r2SCAN+rVV10 gives the reaction Al-O + HBr → Al-Br + H-O of one molecule with one Al-O bond in amorphous Al2O3 (at one 1.74 Å bond picked as typical, with the attacked Al bonded to 4 O, and the leaving O to 3 Al at angles of 114° and 116° to the bond) (remark: not checked against measurements; a learned potential made the glass; other bonds change too; the search is unsure in glasses with a metal) an insertion energy of the intact molecule from the gas phase to a site beside the bond in the empty glass of 1.63 eV.
DLPNO-CCSD(T)/CBS//B3LYP-D4 plus ωB97M-V/SMD solvation with no outer waters predicts that the ligand-exchange equilibrium [MoO₂(OH)₂(H₂O)] + C₄H₆O₆ ⇌ [MoO₂(C₄H₅O₆)(OH)(H₂O)] + H₂O in water (ligand, in any protonation state: L-tartrate) (remark: not checked against measurements, and ωB97M-V/SMD's mean absolute error on binding constants is 8.1 log units) has a common logarithm of the reaction equilibrium constant at 25 °C of 3.7.
harmonic transition-state theory on optB88-vdW//rev-vdW-DF2 gives the reaction Al(Me-amd)* → Al* + Me-amd* on Al-terminated θ-CuAl2(001) precovered with 10.9 Al per nm² (1.46 nm² cell, Me-amd: N,N'-dimethylacetamidinate) (remark: the same calculation in rev-vdW-DF2 missed its lab check on clean surfaces' barriers; the surface itself rearranges; the saddle has no imaginary mode on a rigid slab) a log10 k_fwd (s⁻¹) at 200 °C of 6.9, a log10 k_fwd (s⁻¹) at 300 °C of 8.0 and a log10 k_fwd (s⁻¹) at 400 °C of 8.8.
rev-vdW-DF2 gives a single Cl adatom on clean TiN(100) (remark: not checked against measurements; the program warned about an electronic state) an E_ad, free-atom reference (negative for exothermic adsorption) of -3.937 eV.
harmonic transition-state theory on RPBE//rev-vdW-DF2 predicts that the CH₃OH* fragmentation step giving CH₃* + OH* on a CoAl(110) slab with an Al/Co mixed termination (remark: the program warned about an electronic state) has a log10 k_fwd (s⁻¹) at 200 °C of 0.8, a log10 k_fwd (s⁻¹) at 300 °C of 2.9, a log10 k_fwd (s⁻¹) at 400 °C of 4.5, a log10 of the backward rate constant in site⁻¹ s⁻¹ at 300 °C and unit coverages of -3.7 and a log10 of the reaction probability per gas-surface collision at 300 °C of -12.2.
rev-vdW-DF2//r2SCAN+rVV10 predicts that the etch step *In + *OH + HCl(g) → *In-Cl + H2O(g) (HCl turning OH into H2O, with its Cl going to In; once the site has reacted with 1 HCl) on bare a-InGaZnO₄ (surface unit cell of 1.16 nm²) (remark: not checked against measurements; one patch of a glass that a learned potential made; other bonds change too; the reference surface relaxed to a lower form) has a reaction energy at infinite separation of both reactants and products of -0.18 eV, a ΔE_rxn (separated reactants → adsorbed products, before desorption) of -1.32 eV and a desorption energy (E_des) of the gas-phase product of 1.14 eV.
HSE06-D3//r2SCAN+rVV10 gives NH3 adsorbed on bare NiO(100) (coverage 0.73 per nm², intact) (remark: not checked against measurements; no Hubbard U) an E_ad (negative values indicate attraction to the surface) of -0.90 eV.
RPBE//rev-vdW-DF2 predicts that the reaction N2H4* → NH2NH* + H* on Ru(0001) precovered with 0.6 cymene per nm² (1.59 nm² cell, cymene: p-cymene) has a forward activation barrier from the adsorbed reactant of 0.81 eV and an E_TS − E(separately adsorbed products) of 1.46 eV.
HSE06 on r2SCAN geometries gives hexagonal SiC (4H, P6₃mc) with 3.0×10²¹ P atoms/cm³ occupying 6.25% of the C positions (charge-neutral periodic doping, hexagonal site bonded to 4 silicon atoms, cell fixed to the undoped r2SCAN lattice, dopant site symmetry 3m, no spin-orbit interaction) (remark: not checked against measurements) a computed forbidden energy gap of the dopant-free host of 3.137 eV.
B2GP-PLYP-D3(BJ)//ωB97X-D3(BJ) gives the gas-phase dissociative ionization e⁻ + GeH3(SMe) → GeH2(SMe)⁺ + H + 2 e⁻ (remark: not checked against measurements) a thermodynamic energy threshold E_thr at 0 K of 10.31 eV.
DFT-HSE06 predicts that interstitial H in amorphous In-Ga-Zn-O with an In:Ga:Zn atomic ratio of 2:1:3 (mean over 5 sampled sites with 2 Zn nearby) (remark: a learned potential made the glass; probably too shallow; leaves out levels buried in the valence band) has an occupied H single-particle level referenced to the conduction band edge, charge -1 of -1.71 eV.
r2SCAN+rVV10 predicts that the reaction HfCp(OMe)3 → Hf(C5H5)(OMe)2* + OMe* (HfCp(OMe)3 = (cyclopentadienyl)trimethoxohafnium) on OH-terminated a-WO₃ (4.1 OH/nm²) as a model for tungsten native oxide (1.46 nm² surface unit cell) (remark: one patch of a glass that a learned potential made; other bonds change too) has a Bader atomic charge of the W atom taking part in the reaction, at the transition state of 3.10 e and a Bader atomic charge of the Hf atom taking part in the reaction, at the transition state of 2.54 e.